Computed values

Crystal  Symmetry  Case  Theory  Remark  Result
In₂Ga₃AsSb₄  Imm2, orthorhombic  neutral Ga_In center (next to 2 As and 2 Sb), 30 atoms/cell  DFT-PBEsol  doubtful: the k-points may have missed a band edge, or a crossing of bands  calculated energy separation between the highest filled and lowest empty states 0.043 eV
CaCu₂O₄  Pmna, orthorhombic  Hg_Cu center, substitution level 1/8  DFT-PBEsol  -  calculated energy separation between the highest filled and lowest empty states 0.141 eV
Ga₃AlNAs₃  Pm, monoclinic  -  DFT-HSE06  -  calculated energy separation between the highest filled and lowest empty states 0.087 eV
CaBiO₃  C2/c, monoclinic  neutral V_Bi center (site 1 of 2), 40 atoms/cell  vdW-DF3-opt2  -  calculated energy separation between the highest filled and lowest empty states 0.000 eV
BiSb₁₁Te₁₂  C2/m, monoclinic  two solute atoms far from each other  r2SCANh  doubtful  calculated energy separation between the highest filled and lowest empty states 0.137 eV
velikite (Cu₂HgSnS₄)  -  Mo_Hg center, substitution level 1/4  DFT-HSE06  -  calculated energy separation between the highest filled and lowest empty states 0.000 eV; highest spin moment of any atom 1.361 Bohr magnetons
ST12 germanium  -  Rh_Ge center (site 2 of 2), substitution level 1/24  DFT (LDA)  -  calculated energy separation between the highest filled and lowest empty states 0.000 eV
Cu2HgGeS2Se2  C2  As substituting for Se, 1 in 8  DFT (LDA)  -  calculated energy separation between the highest filled and lowest empty states 0.000 eV
In₆GaAs₂Sb₅  Cm, monoclinic  neutral V_As center (next to 3 Ga and 1 In), 42 atoms/cell  r2SCAN+D3(BJ)  -  calculated energy separation between the highest filled and lowest empty states 0.000 eV
chalcopyrite magnesium silicon diphosphide  -  Mo_Mg center, 10% Mo-doped  DFT-HSE06  -  calculated energy separation between the highest filled and lowest empty states 1.055 eV
In₂SnSe₃  P2₁/m, monoclinic  Cd_In center (7-fold site), 25% Cd-doped  HLE17  -  calculated energy separation between the highest filled and lowest empty states 0.000 eV
lead diselenide (PbSe₂)  I4/mcm, tetragonal  In_Pb center, substitution level 1/8  DFT-HSE06  -  calculated energy separation between the highest filled and lowest empty states 0.000 eV
Pb3SnSe2Te2  P1  As substituting for Te (next to 4 Pb and 2 Sn), 1 in 8  optB88-vdW  -  calculated energy separation between the highest filled and lowest empty states 0.000 eV
Hf₃Ti₂Se₁₀  P3̄m1, trigonal  neutral V_Hf center (site 1 of 2), 45 atoms/cell  EV93  -  calculated energy separation between the highest filled and lowest empty states 0.000 eV
La₃CrAlS₇  P6₃, hexagonal  neutral Sᵢ center, 24 atoms/cell  DFT-PBEsol  doubtful: the moment doesn't fit the electron count, so bands are partly filled on this k-mesh  calculated energy separation between the highest filled and lowest empty states 0.000 eV
SrCuF₄  I4/mcm, tetragonal  -  MN15  -  calculated energy separation between the highest filled and lowest empty states 6.783 eV; highest spin moment of any atom 0.789 Bohr magnetons
CsRbAg2ZrTe4  P2  Bi substituting for Te (site 1 of 2), 1 in 16  SCAN0  -  calculated energy separation between the highest filled and lowest empty states 1.702 eV; net spin magnetization integrated over the cell 1 Bohr magnetons; highest spin moment of any atom 0.316 Bohr magnetons
SnGe₄SiN₈  I4̄, tetragonal  Al_Ge center, substitution level 1/8  r2SCAN0  -  calculated energy separation between the highest filled and lowest empty states 2.437 eV; net spin magnetization integrated over the cell 1 Bohr magnetons; highest spin moment of any atom 0.643 Bohr magnetons
In₇P₂As₄Sb  R3m, rhombohedral  neutral Sb_As center (site 3 of 4), 42 atoms/cell  HISS  -  calculated energy separation between the highest filled and lowest empty states 0.056 eV
Sn₄Ge₉Si₃  P1, triclinic  In_Ge center (site 7 of 9), substitution level 1/18  DFT-r2SCAN  -  calculated energy separation between the highest filled and lowest empty states 0.000 eV
BeAg₂SnSe₄  I4̄2m, tetragonal  -  revTPSS  -  calculated energy separation between the highest filled and lowest empty states 0.000 eV
perovskite YVO₃  Pnma, orthorhombic  Ba_Y center, 25% Ba-doped  DFT-HSE06  -  calculated energy separation between the highest filled and lowest empty states 0.581 eV; net spin magnetization integrated over the cell 7 Bohr magnetons; highest spin moment of any atom 1.820 Bohr magnetons
Pb2Sn2Se3Te  Pmmm  -  DFT-r2SCAN  -  calculated energy separation between the highest filled and lowest empty states 0.000 eV
Ge5Si  P-6m2  Sn substituting for Si, 1 in 8  DFT-PBEsol  -  calculated energy separation between the highest filled and lowest empty states 0.000 eV
Ba₂UMnO₆  Fm3̄m, cubic  neutral U_Mn center, 40 atoms/cell  ωB97X  -  calculated energy separation between the highest filled and lowest empty states 6.056 eV; net spin magnetization integrated over the cell 19 Bohr magnetons; highest spin moment of any atom 4.506 Bohr magnetons
Cd2SeTe  Pm  neutral Cu interstitial, 24-atom cell  DFT-PBEsol  -  calculated energy separation between the highest filled and lowest empty states 0.000 eV
Si₄Ge₃Sn  Amm2, orthorhombic  neutral V_Si center (next to 4 Si), 32 atoms/cell  DFT-HSE06  -  calculated energy separation between the highest filled and lowest empty states 0.000 eV
Ga8N5P3  P3m1  -  DFT-PBEsol  -  calculated energy separation between the highest filled and lowest empty states 0.000 eV
RhTeBr  P3m1, trigonal  Mn_Rh center, substitution level 1/9  DFT-HSE06  -  calculated energy separation between the highest filled and lowest empty states 0.000 eV; net spin magnetization integrated over the cell 4 Bohr magnetons; highest spin moment of any atom 4.365 Bohr magnetons
Cs3YF6  P-1  Se substituting for F (site 1 of 3), 1 in 18  DD-r2SCANH  -  calculated energy separation between the highest filled and lowest empty states 4.739 eV; net spin magnetization integrated over the cell 1 Bohr magnetons; highest spin moment of any atom 0.738 Bohr magnetons
MgHfIr₂  P4/mmm, tetragonal  -  rVV10  -  calculated energy separation between the highest filled and lowest empty states 0.000 eV
PbCdSn₂Te₄  P2/m, monoclinic  neutral V_Pb center, 32 atoms/cell  DFT-r2SCAN  -  calculated energy separation between the highest filled and lowest empty states 0.000 eV